DFT results

crystal & system & method & remark & result \\
\hline
amorphous Si$_3$N$_4$ with 4.3×10¹⁴ cm⁻² NH$_2$ and 4.3×10¹⁴ cm⁻² NH & reaction [C6H12BO2]* + Ru(tmm)(CO)3 → [C6H12BO2]Ru(tmm)(CO)2* + CO (Ru(tmm)(CO)3 = tricarbonyl(trimethylenemethane)ruthenium) at a full inhibitor layer of pinacolborane (bound by HBpin + H* → BC6H12O2* + H2; 1.7 per nm²), less one molecule per cell,, 1.16 nm² cell, gas at 10 Pa & transition-state theory on r²SCAN+rVV10 & not checked against measurements; its edge-sharing tetrahedra may be unusually reactive; one patch of a glass that a learned potential made; the slab has a lower form; with estimated vibrations & log10 of the net rate per site in s⁻¹, ignoring competing reactions (150 °C) -15.9; log10 of the net rate per site in s⁻¹, ignoring competing reactions (250 °C) -12.9; log10 of the net rate per site in s⁻¹, ignoring competing reactions (350 °C) -10.8 \\
OH-terminated amorphous HfO$_2$ (6.7 OH nm⁻²) & reaction O-H* + Hf(NMe2)4 → O-Hf(NMe2)3* + HNMe2 (Hf(NMe2)4 = tetrakis(dimethylamido)hafnium) at a full inhibitor layer of HCOOH (bound by HCOOH + OH* → CHO2* + H2O; 6.7 per nm²), less one molecule per cell,, 1.19 nm² cell, gas at 10 Pa & transition-state theory on r²SCAN+rVV10 & not checked against measurements; a lower path may exist; an unconfirmed saddle; one patch of a glass that a learned potential made; other bonds change too; the inhibitors move aside, over an unknown barrier; with estimated vibrations & log10 of the net rate per site in s⁻¹, ignoring competing reactions (150 °C) 4.1; log10 of the net rate per site in s⁻¹, ignoring competing reactions (250 °C) 3.1; log10 of the net rate per site in s⁻¹, ignoring competing reactions (350 °C) 1.6 \\
bare TiN(100) slab & reaction [C5HF6O2]* + Mo(CO)6 → [C5HF6O2]Mo(CO)5* + CO at a full inhibitor layer of hexafluoroacetylacetone (enol) (bound by Hhfac → C5HO2F6* + ½ H2; 2.8 per nm²), 1.78 nm² cell, gas at 10 Pa & transition-state theory on rev-vdW-DF2//r²SCAN+rVV10 & not checked against measurements; from a constrained structure, not a true saddle; its electronic state is in doubt; the final products' energy is unknown; with estimated vibrations & log10 of the net rate per site in s⁻¹, ignoring competing reactions (150 °C) -61.2; log10 of the net rate per site in s⁻¹, ignoring competing reactions (250 °C) -49.9; log10 of the net rate per site in s⁻¹, ignoring competing reactions (350 °C) -42.2 \\
pristine Ru(0001) & reaction Ru(tmm)(CO)3 → Ru(tmm)(CO)2* + CO* (Ru(tmm)(CO)3 = tricarbonyl(trimethylenemethane)ruthenium) at a full inhibitor layer of 1,2-ethanedithiol (bound by ethanedithiol → C2H5S2* + ½ H2; 3.2 per nm²), 1.57 nm² cell, gas at 10 Pa & transition-state theory on rev-vdW-DF2//r²SCAN+rVV10 & not checked against measurements; from a constrained structure, not a true saddle; the inhibitors move aside, over an unknown barrier; the product can fall back, so it assumes a further step that takes 1 s; the top may be a constrained point on the way into the layer; with estimated vibrations & log10 of the net rate per site in s⁻¹, ignoring competing reactions (150 °C) -1.5; log10 of the net rate per site in s⁻¹, ignoring competing reactions (250 °C) -3.9; log10 of the net rate per site in s⁻¹, ignoring competing reactions (350 °C) -5.5 \\
pristine W(110) & reaction [C6H5O3P]H* + Hf(NMe2)4 → [C6H5O3P]Hf(NMe2)3* + HNMe2 (Hf(NMe2)4 = tetrakis(dimethylamido)hafnium) at a full inhibitor layer of phenylphosphonic acid (bound by PhPO3H2 → PC6H6O3* + ½ H2; 2.0 per nm²), 1.48 nm² cell, gas at 10 Pa & transition-state theory on optB88-vdW//r²SCAN+rVV10 & not checked against measurements; an upper limit; other bonds change too; with estimated vibrations & log10 of the net rate per site in s⁻¹, ignoring competing reactions (150 °C) 4.1; log10 of the net rate per site in s⁻¹, ignoring competing reactions (250 °C) 4.1; log10 of the net rate per site in s⁻¹, ignoring competing reactions (350 °C) 4.0 \\
pristine Cu(111) & reaction [C3H7O]* + Hf(NMe2)4 → NMe2* + [C3H7O]Hf(NMe2)3 (Hf(NMe2)4 = tetrakis(dimethylamido)hafnium) at a full inhibitor layer of isopropanol (bound by iPrOH → C3H7O* + ½ H2; 3.4 per nm²), less one molecule per cell,, 1.48 nm² cell, gas at 10 Pa & transition-state theory on rev-vdW-DF2//r²SCAN+rVV10 & not checked against measurements; from a constrained structure, not a true saddle; the products lie above the transition state; the top may be a constrained point on the way into the layer; with estimated vibrations & log10 of the net rate per site in s⁻¹, ignoring competing reactions (150 °C) -7.7; log10 of the net rate per site in s⁻¹, ignoring competing reactions (250 °C) -7.2; log10 of the net rate per site in s⁻¹, ignoring competing reactions (350 °C) -6.9 \\
OH-terminated amorphous Al$_2$O$_3$ (7.2 OH nm⁻²) & reaction O-H* + WOCl4 → O-WOCl3* + HCl at a full inhibitor layer of aniline (bound by aniline + OH* → C6H6N* + H2O; 4.5 per nm²), 1.11 nm² cell, gas at 10 Pa & transition-state theory on optB88-vdW//r²SCAN+rVV10 & not checked against measurements; from a constrained structure, not a true saddle; its electronic state is in doubt; one patch of a glass that a learned potential made; the final products' energy is unknown; the slab has a lower form; with estimated vibrations & log10 of the net rate per site in s⁻¹, ignoring competing reactions (250 °C) -35.7; log10 of the net rate per site in s⁻¹, ignoring competing reactions (400 °C) -27.9; log10 of the net rate per site in s⁻¹, ignoring competing reactions (550 °C) -22.9 \\
amorphous TiO2 with 4.1 OH per nm², carrying the product of O-H* + Ru(chd)(CO)3 → O-Ru(CO)3(chd·H)* & reaction Ru(CO)3(chd·H)* + H2 → RuH(CO)3(chd·H)* + H* (with that H on an atom that held the fragment), 1.46 nm² cell, gas at 10 Pa & transition-state theory on r²SCAN+rVV10 & not checked against measurements; one patch of a glass that a learned potential made; the product can fall back, so it assumes a further step that takes 1 s; the saddle may be that of another motion; with estimated vibrations & log10 of the net rate per site in s⁻¹, ignoring competing reactions (150 °C) -13.3; log10 of the net rate per site in s⁻¹, ignoring competing reactions (250 °C) -12.8; log10 of the net rate per site in s⁻¹, ignoring competing reactions (350 °C) -12.5; log10 of the net rate per site in s⁻¹, ignoring competing reactions (450 °C) -12.3 \\
OH-terminated α-cristobalite SiO$_2$(101) (single silanols, 4.9 OH/nm²) & reaction Ru(PhEt)(Et-chd) → Ru(PhEt)* + Et-chd (with further changes of bonds; Ru(PhEt)(Et-chd) = (1-ethyl-1,4-cyclohexadiene)(ethylbenzene)ruthenium), 1.63 nm² cell, gas at 10 Pa & transition-state theory on ωB97M-V//r²SCAN+rVV10 & r2SCAN+rVV10 missed its lab check on sticking probabilities; a lower path may exist; other bonds change too; the saddle covers only part of the step; the saddle may be that of another motion; with estimated vibrations & log10 of the net rate per site in s⁻¹, ignoring competing reactions (150 °C) -12.0; log10 of the net rate per site in s⁻¹, ignoring competing reactions (250 °C) -10.1; log10 of the net rate per site in s⁻¹, ignoring competing reactions (350 °C) -8.8; log10 of the net rate per site in s⁻¹, ignoring competing reactions (450 °C) -7.8 \\
amorphous WO$_3$ surface bearing 4.1 OH groups per square nanometer, a model of the native oxide on W metal & reaction C6H11* + H2O → C6H12O + H* at a full inhibitor layer of 3-hexyne (bound by hexyne + H* → C6H11*; 2.7 per nm²), 1.46 nm² cell, gas at 10 Pa & transition-state theory on optB88-vdW//r²SCAN+rVV10 & r2SCAN+rVV10 missed its lab check on layers' densities and losses; an approximate top, which may be no true saddle; one patch of a glass that a learned potential made; the loss may only thin the layer; with estimated vibrations & log10 of the net rate per site in s⁻¹, ignoring competing reactions (150 °C) -18.6; log10 of the net rate per site in s⁻¹, ignoring competing reactions (250 °C) -14.6; log10 of the net rate per site in s⁻¹, ignoring competing reactions (350 °C) -11.8; log10 of the net rate per site in s⁻¹, ignoring competing reactions (450 °C) -9.8 \\
bare c-TaN(100) (distorted) & reaction SiMe3(NMe2) → SiMe3* + NMe2* (SiMe3(NMe2) = (dimethylamino)trimethylsilane), 1.54 nm² cell, gas at 10 Pa & transition-state theory on optB88-vdW//r²SCAN+rVV10 & r2SCAN+rVV10 missed its lab check on sticking probabilities; a structure isn't fully relaxed; its electronic state is in doubt; the ideal slab's distortion is peculiar to this cell; the product can fall back, so it assumes a further step that takes 1 s; the saddle may be that of another motion & log10 of the net rate per site in s⁻¹, ignoring competing reactions (150 °C) 0.8; log10 of the net rate per site in s⁻¹, ignoring competing reactions (250 °C) -2.2; log10 of the net rate per site in s⁻¹, ignoring competing reactions (350 °C) -4.2; log10 of the net rate per site in s⁻¹, ignoring competing reactions (450 °C) -5.6 \\
pristine Ir(111) & reaction MoCl5 → MoCl4* + Cl* at a full inhibitor layer of (dimethylamino)trimethylsilane (bound by SiMe3(NMe2) → SiC5H14N* + ½ H2; 1.9 per nm²), less one molecule per cell,, 1.59 nm² cell, gas at 10 Pa & transition-state theory on rev-vdW-DF2//r²SCAN+rVV10 & not checked against measurements; the product can fall back, so it assumes a further step that takes 1 s; with estimated vibrations & log10 of the net rate per site in s⁻¹, ignoring competing reactions (250 °C) 0.7; log10 of the net rate per site in s⁻¹, ignoring competing reactions (400 °C) 0.7; log10 of the net rate per site in s⁻¹, ignoring competing reactions (550 °C) 0.7 \\
wurtzite-type CoO(0001) surface with a bridging OH coverage of 5.7 nm⁻² (model of the native oxide of Co) & reaction MoO2Cl2 → MoO2Cl* + Cl* at a full inhibitor layer of butylphosphonic acid (bound by BuPO3H2 → PC4H10O3* + H*; 2.8 per nm²), 1.40 nm² cell, gas at 10 Pa & transition-state theory on rev-vdW-DF2//r²SCAN+rVV10 & not checked against measurements; the product can fall back, so it assumes a further step that takes 1 s; this method nearly closes the oxide's gap; with estimated vibrations & log10 of the net rate per site in s⁻¹, ignoring competing reactions (250 °C) -7.3; log10 of the net rate per site in s⁻¹, ignoring competing reactions (400 °C) -8.5; log10 of the net rate per site in s⁻¹, ignoring competing reactions (550 °C) -9.3 \\
H-passivated Si(110) with a single H bonded to every outermost Si atom & reaction Si-H* + Hf(NEtMe)4 → Si-NEtMe* + HfH(NEtMe)3 (Hf(NEtMe)4 = tetrakis(ethylmethylamido)hafnium), 1.25 nm² cell, gas at 10 Pa & transition-state theory on optB88-vdW//r²SCAN+rVV10 & r2SCAN+rVV10 missed its lab check on sticking probabilities; crowded by its periodic images; from a constrained structure, not a true saddle; with estimated vibrations & log10 of the net rate per site in s⁻¹, ignoring competing reactions (150 °C) -9.3; log10 of the net rate per site in s⁻¹, ignoring competing reactions (250 °C) -8.1; log10 of the net rate per site in s⁻¹, ignoring competing reactions (350 °C) -7.2; log10 of the net rate per site in s⁻¹, ignoring competing reactions (450 °C) -6.6 \\
amorphous InGaZnO4 with 6.9 OH per nm² & reaction O-H* + HfCp(NMe2)3 → O-Hf(C5H5)(NMe2)2* + HNMe2 (HfCp(NMe2)3 = (cyclopentadienyl)tris(dimethylamido)hafnium), 1.16 nm² cell, gas at 10 Pa & transition-state theory on rev-vdW-DF2//r²SCAN+rVV10 & this method missed its lab check on sticking probabilities; a lower path may exist; one patch of a glass that a learned potential made; the slab has a lower form; with estimated vibrations & log10 of the net rate per site in s⁻¹, ignoring competing reactions (150 °C) 1.6; log10 of the net rate per site in s⁻¹, ignoring competing reactions (250 °C) 3.5; log10 of the net rate per site in s⁻¹, ignoring competing reactions (350 °C) 2.8; log10 of the net rate per site in s⁻¹, ignoring competing reactions (450 °C) 1.6 \\
pristine Mo(110) & reaction Mo(CO)6 → Mo(CO)6* (between the inhibitors) at a full inhibitor layer of 2,2,6,6-tetramethyl-3,5-heptanedione (enol) (bound by Hthd → C11H19O2* + ½ H2; 1.3 per nm²), 1.54 nm² cell, gas at 10 Pa & transition-state theory on r²SCAN+rVV10 & not checked against measurements; from a constrained structure, not a true saddle; the top may be a constrained point on the way into the layer; with estimated vibrations & log10 of the net rate per site in s⁻¹, ignoring competing reactions (150 °C) 2.7; log10 of the net rate per site in s⁻¹, ignoring competing reactions (250 °C) 1.6; log10 of the net rate per site in s⁻¹, ignoring competing reactions (350 °C) 0.9 \\